## RbAuTe (P63/mmc)
r2SCAN+rVV10 results
formation energy from the elements: -0.74 eV atom⁻¹